DFT results

## tetragonal CaFe2Al3 in P4/mmm, on the lattice of CaRu2Al3
HSE results
lowest optical-branch frequency at the BZ center (negative for an imaginary mode): 104.2 cm-1

## orthorhombic Y2Ni2Ga in Immm, +0.75% biaxial strain in the (001) plane
PET-OMat-S (machine-learned potential) results
lowest optical-branch frequency at the BZ center (negative for an imaginary mode): 115.5 cm-1